DFT results

At the vdW-DF-cx level, Ag2Ge4O9 in Pca21 shows a calculated energy gap of 0.47 eV.
According to PBEsol, NbPt5Zn2 in I4/mmm (-1% biaxial strain in the (001) plane) has a calculated energy gap of 0.00 eV.